At the rev-vdW-DF2 level, the reaction iPr-amd* → CH3CH(CH3)NCCH3* + CH3CH(CH3)N* on Ni/Si-terminated NiSi(010) (axes b < a < c) (iPr-amd: N,N'-diisopropylacetamidinate) (remark: this method missed its lab check) shows an activation barrier from the adsorbed reactant of 0.80 eV.
According to ωB97X-D3(BJ), the transition state of the gas-phase ligand exchange W((CH3)3CN)2(N(CH3)2)2 + SiH2Cl2 → W((CH3)3CN)2(N(CH3)2)Cl + SiH2ClN(CH3)2 (singlet path) has a Si-N distance (forming bond) of 1.92 Å and a Si-N Mayer bond order (forming bond) of 0.79.
At the rev-vdW-DF2 level, the dissociation of SiHCl3* into SiCl3* and H* on the Si-terminated C54 TiSi2(111) surface precovered with 5.9 I atoms/nm² (1.36 nm² cell) (remark: the layer has a lower arrangement that the search missed; the barrier may be too high, as the path starts above the reactants' lowest state; the surface itself rearranges; the layer rearranges into a higher form than its reference, and a lower one may exist) shows a Si-H distance in the transition state (breaking bond) of 1.60 Å, a magnitude of the transition state's imaginary frequency (rigid slab) of 103 cm-1, a net Bader charge on the adsorbate in the transition state of -0.32 e and a zero-point correction to the forward barrier of -0.05 eV.
At the r2SCAN+rVV10//rev-vdW-DF2 level, the reaction SiFN(CH3)2* → N(CH3)2* + SiF* on Co/Si-terminated CoSi2(110) (remark: not checked against measurements; the surface itself rearranges) shows a reaction energy (each species adsorbed separately) of -0.84 eV.
At the level of a mean-field microkinetic model on rev-vdW-DF2 (worse than guessing on published processes), thermal ALD of rhodium films on the Rh(211) substrate by sequential exposures to [Rh(acac)3] and O2 (doses: 10 Pa for 2 s then 100 Pa for 10 s, with 5 s purges, acac: acetylacetonate) (remark: this model missed its lab check; every site acts as a step edge in the model; the model has no sink for the precursor's carbon, so any that stays limits growth; no sign that the precursor is stable; crowding rests on a rough rule; saturation is unsure, as dense layers rebuild the surface; rests on which adsorbates are assumed to crowd each other; the precursor may go on decomposing, so the real window may end far lower; the film may be impure; the window has gaps) shows a highest temperature of the ALD window (scanned from 50 to 400 °C) of 400 °C.
At the r2SCAN+rVV10 level, a surface Hf atom (bonded to 4 O, and to 2 Cl of the adsorbate; 0.8 Å below the adsorbate-free surface's top heavy atom) beside intact adsorbed ZrCl4 on bare (001) surface of monoclinic HfO2 (coverage 0.95 per nm²) (remark: the surface is metastable, as it has a lower form; partly dissociated, with a bond stretched by over 18%; a bond of the surface opens) shows a shortest bond length Hf-O of 1.91 Å, a longest bond length Hf-O of 2.17 Å, a shortest bond length Hf-Cl (to the adsorbate) of 2.63 Å and a longest bond length Hf-Cl (to the adsorbate) of 2.78 Å.
According to HSE06 ΔSCF on r2SCAN+rVV10 geometries, a C atom (bonded to 2 H, C and Zn) of intact adsorbed ZnEt2 on hydroxyl-covered monoclinic ZrO2(-111) with a bridging OH density of 4.5 × 10¹⁴ cm⁻² (coverage 0.75 per nm²) (remark: its lab check passed, but had no case like this; a bond of the surface opens) has a core-level C 1s binding energy (from the vacuum level of the adsorbate-free surface, calibrated to one measured line) of 287.97 eV.
According to optB88-vdW//rev-vdW-DF2, adsorbed HF on Al/Ru-terminated RuAl(110) (remark: the same calculation in rev-vdW-DF2 missed its lab check) has an adsorption energy (negative if bound) of -0.28 eV.